Formula; Symmetry; Theory; Magnetic moment [μB per atom]
MnCo5Pd2; I4/mmm; MS-B86bl; 1.68